When orthorhombic intermetallic SrIrAl (Pbcm) is calculated with r²SCAN, the N(E_F) is 0.38 per eV per atom. When tetragonal La₂CoIr₄P₃ (lanthanum cobalt iridium phosphide) (P4̄m2) is calculated with r²SCAN, the N(E_F) is 0.44 per eV per atom. We ran r²SCAN on monoclinic intermetallic TiPd₃In (C2/m) and found that its N(E_F) is 0.37 per eV per atom. When tetragonal intermetallic CaCu₄Al₈ (I4/mmm) is calculated with r²SCAN, the N(E_F) is 0.20 per eV per atom. We ran r²SCAN on monoclinic SrPt₂SnSb (strontium platinum tin antimonide) (P2₁/m) and found that its N(E_F) is 0.41 per eV per atom. When Cu9Au2Zn (P4/mmm) is calculated with r²SCAN, the N(E_F) is 0.28 per eV per atom. We ran r²SCAN on tetragonal intermetallic Ti₅RuIr₄ (P4/mmm) and found that its N(E_F) is 0.91 per eV per atom. When tetragonal intermetallic La₂Au₂In (P4/mbm) is calculated with r²SCAN, the N(E_F) is 0.68 per eV per atom. When tetragonal intermetallic V₅FeRu₄ (P4/mmm) is calculated with r²SCAN, the N(E_F) is 1.08 per eV per atom. We ran r2SCAN+U on monoclinic Li₃Ni(PO₄)₂ (C2/m) and found that its N(E_F) is 0.19 per eV per atom. When Pt7Al2Sn (I4/mmm) is calculated with r²SCAN, the N(E_F) is 0.35 per eV per atom. When monoclinic BiSc₆Te₅ (bismuth scandium telluride) (C2/m) is calculated with r2SCAN+rVV10, the N(E_F) is 0.67 per eV per atom. When La5Ru2Pd (I4/mcm) is calculated with r²SCAN, the N(E_F) is 0.68 per eV per atom. We ran r²SCAN on rhombohedral Hf₂CN (R3̄m) and found that its N(E_F) is 0.22 per eV per atom. We ran r²SCAN on tetragonal intermetallic Sc₄MgRh₃ (P4/mmm) and found that its N(E_F) is 0.70 per eV per atom. When monoclinic PuSn₂I₆ (plutonium tin iodide) (C2/m) is calculated with r2SCAN+rVV10, the N(E_F) is 0.14 per eV per atom. We ran r²SCAN on orthorhombic intermetallic TiVW₂ (Immm) and found that its N(E_F) is 0.97 per eV per atom. We ran r²SCAN on tetragonal intermetallic TiPt₇ (I4/mmm) and found that its N(E_F) is 0.86 per eV per atom. When rhombohedral intermetallic Sc₄RhAg₂In (R3̄m) is calculated with r²SCAN, the N(E_F) is 0.65 per eV per atom. When La2Rh3Ga (R-3m) is calculated with r²SCAN, the N(E_F) is 0.38 per eV per atom. We ran r2SCAN+rVV10 on Y6GeTe3S2 (C2/m) and found that its N(E_F) is 0.38 per eV per atom. When orthorhombic VCrB₂ (vanadium chromium boride) (Amm2) is calculated with r²SCAN, the N(E_F) is 0.55 per eV per atom. We ran r²SCAN on rhombohedral intermetallic Y₄CuAg₂Zn (R3̄m) and found that its N(E_F) is 0.58 per eV per atom. We ran r²SCAN on hexagonal intermetallic LaRhBi (P6̄2m) and found that its N(E_F) is 0.44 per eV per atom.